We ran HSE on near-interface trivalent silicon (two Si back bonds, one O back bond), HfSiO4 on Si(001) (0.6 Å into the Si from interface 2, the lower (001) face of Si against HfSiO4, total charge 0, reaction: Si• + HCl → Si-Cl + H) (remark: one path at one site in one model; the released atom ends up bonded, not free; an end point may not be fully relaxed; the path dips below its end; not checked against measurements) and found that its final-state energy, E_FS, with the bare neutral dangling bond and HCl in the gas phase as the energy zero is 0.55 eV.
We ran r2SCAN+rVV10 on initially clean HfN(100) after adsorption of 14.7 F atoms per nm² (0.81 nm² slab cell) (remark: a rebuilt layer, which a real surface needn't reach; r2SCAN+rVV10's magnetism here may be an artefact) and found that its mean Bader charge before the modification, lifted surface Hf bonded to 6 F of the added atoms is 2.04 e, its mean net Bader charge after modification, lifted surface Hf atoms bonded to 6 added F atoms is 2.84 e, its mean bond length before surface treatment for the retained back bonds to nitrogen of a lifted surface hafnium atom binding 6 added F is 2.263 Å and its average length of the remaining back bonds to N on the modified surface, for lifted surface Hf binding 6 added F is 2.543 Å.
When hydrogen interstitial defect in amorphous In-Ga-Zn oxide of metal composition In:Ga:Zn = 2:2:1 (simulation cell of 168 atoms, sample ID 5) is calculated with DD-PBE0 + transition-state theory with r2SCAN prefactors (remark: a learned potential made the glass; the activation energy is too high, to judge by measurements), the common logarithm of the pre-exponential diffusion constant D₀ in cm² s⁻¹, charge state +1, 100 to 400 °C is -0.6.
We ran GGA-PBEsol on an individual Ir atom on the (0001) surface of Zr (remark: the adatom is metastable, as it's lower once it enters or rearranges the surface) and found that its d_min(adatom–Zr) at the lowest-energy adsorption site is 2.51 Å, its perpendicular height over the clean surface's highest atom, in the most favorable site is 1.69 Å and its magnitude of the Hirshfeld atomic spin population N↑ − N↓ of the adatom at the minimum-energy site is 0.00 μ_B.
When a Ga atom (bonded to 4 O; 3.21 Å from the defect) at an O vacancy holding two H (charge +2; as one H on metal and a hydroxyl; the missing O was bonded to 2 Ga and 1 Zn; nearest metals Ga at 1.8 Å, Zn at 2.2 Å, Ga at 2.9 Å, Zn at 3.1 Å and Ga at 3.2 Å) in amorphous gallium-zinc oxide (1:1 Ga:Zn) is calculated with r²SCAN (remark: such values missed their lab check; a learned potential made the glass), the C_Q(⁷¹Ga) is 13.8 MHz and the EFG asymmetry parameter η is 0.41.
When an In atom (bonded to 6 O; 3.39 Å from the defect) at an O vacancy holding one H (charge -1; as H on metal; the missing O was bonded to 4 Ga; nearest metals Ga at 1.4 Å, Ga at 1.8 Å, Ga at 2.3 Å, Ga at 2.5 Å and Ga at 3.3 Å) in amorphous indium-gallium oxide (1:5 In:Ga) is calculated with r²SCAN (remark: not checked against measurements; a learned potential made the glass; it may ionize in a larger cell; metals trap two of the electrons, and in HSE06 such forms are almost never as stable as charge +1; without the cell's charged background, about 0.2 eV higher per unit of positive charge; with the core hole its sign may differ), the initial-state In 1s core-level binding energy shift relative to the In average in the defect-free film is 0.22 eV and the initial-state contribution to the In 1s binding energy shift, referenced to the same atom with no defect present is 0.18 eV.
We ran RPBE on a Si dangling bond (backed by two Si and one O) near the interface of Hf0.5Zr0.5O2/SiO2 on Si(001) (0.6 Å into the Si from interface 1, the upper (001) face of Si against SiO2, total charge 0, reaction: Si• + H2 → Si-H + H) (remark: one path at one site in one model; the same calculation in HSE06 missed its lab check) and found that its ΔE_rxn (separated reactants → separated products) is 1.26 eV.
We ran HSE06 + one-dimensional multiphonon theory on a defect pair of N substituting for O and antisite Zn on the Ga sublattice in InGaZnO4 in P2/m (cation-ordered structure, O site coordinated by 2 Ga + 2 Zn, average distance 1.99 Å, total magnetic moment 2 μB for q = +2 and 1 μB for q = +1, metastable configuration for q = +2) (remark: one charge is never the lowest (negative U); other routes probably dominate; such values missed their lab check badly, and real capture can be far faster) and found that its hole-capture cross section of the +1 charge state at 150 K, direct multiphonon process is 1.7e-20 cm², its hole-capture cross section of the +1 charge state at 450 K, direct multiphonon process is 3.4e-19 cm², its C_p (300 K, direct multiphonon capture, defect charge q = +1 before capture) is 1.1e-12 cm³/s and its activation energy of the hole capture cross section near 300 K for charge state +1 is 0.06 eV.
We ran r²SCAN on a defect pair of B substituting for Ga and the N self-interstitial in GaN (charge +2, Cs symmetry, local vibrational mode: the 3rd highest of 11) and found that its isotopic shift in harmonic frequency on replacing the defect's ¹⁴N with ¹⁵N is -4.9 cm^-1 and its change in harmonic wavenumber when the defect's boron-11 atom is replaced by boron-10 is 14.1 cm^-1.
We ran RPBE on a single adsorbed tungsten atom on (0001)-oriented titanium strained 1.5% in biaxial tension (remark: the same calculation in r2SCAN+rVV10 missed its lab check on metal adatoms; functionals disagree on its spin) and found that its adsorption energy relative to the free atom (negative = bound) is -5.372 eV.
When a single adatom of Fe at a step of type A (square microfacet) on Ir(111) is calculated with transition-state theory on PBEsol with r2SCAN+rVV10's prefactor (remark: the same calculation in r2SCAN+rVV10 missed its lab check on barriers), the k_terrace per path for hopping (T = 25 °C) is 4.7e+07 s⁻¹, the k_terrace per path for hopping (T = 100 °C) is 4.3e+08 s⁻¹, the k_terrace per path for hopping (T = 250 °C) is 5.5e+09 s⁻¹ and the k_terrace per path for hopping (T = 400 °C) is 2.2e+10 s⁻¹.
When an In atom (bonded to 6 O; 3.29 Å from the defect) at interstitial H (charge -1; as H on metal; nearest metals In at 1.9 Å, In at 2.1 Å, In at 2.9 Å, In at 3.3 Å and In at 3.4 Å) in In2O3 in the amorphous phase is calculated with LAK on r2SCAN geometries (remark: such values missed their lab check, which had only other elements; a learned potential made the glass; usually not the lowest form at this charge), the ¹¹⁵In quadrupolar coupling constant C_Q is -174 MHz.
When the fifth intermediate in the aqueous cleavage of the Si-N bond of SiF3-N(SiH3)2 (a cluster model of silicon nitride) by H3PO4 (2 further explicit waters, etchant at 1 mol/L, associative path; at this point: adduct) is calculated with ωB97M-V/SMD//B3LYP-D4, the Si-N Wiberg bond order (bond to the leaving group) is 0.46, the IAO atomic charge at the Si centre is 1.92 e and the net atomic charge of the leaving N from IAO population analysis is -1.08 e.
We ran RPBE on rescaled rev-vdW-DF2 geometries on inward migration of boron at the aluminum-terminated θ-CuAl2(001) surface (B areal density 1.4 nm⁻², from the energetically preferred site in the top 2.15 Å to that 2.15–5 Å below the surface) (remark: not checked against measurements) and found that its overall ΔE‡ (no ZPE correction) is 0.33 eV.
When the etch step (*O)2Si(OH)2 + HF(g) → (*O)SiF(OH)2 + *OH (HF breaking the Si-O back bond) on a-SiO2 with 4.1 OH/nm² (Si site, starting Si-O bonds (Å): 1.60, 1.63, 1.64, 1.64, cell 1.45 nm²) is calculated with RPBE//r2SCAN+rVV10 (remark: r2SCAN+rVV10 missed its lab check on barriers; one patch of a glass that a learned potential made; one site of one small amorphous model; the surface is metastable, as it has a lower form), the activation energy E_a, referenced to the adsorbed state is 1.44 eV and the reverse activation energy is 1.16 eV.
When a defect pair of Ge substituting for Al and Zn substituting for Al in corundum (Al2O3) (charge -1, spin 1/2, about C3 symmetry, nucleus: Ge with 6 O at 1.99 to 2.07 Å, part of the defect and with the most spin) is calculated with PBEsol on HSE06 geometries (remark: this charge is never the stable one), the C_Q(⁷³Ge) is 6.60 MHz and the atomic spin population (Voronoi partitioning) is 0.375 electrons.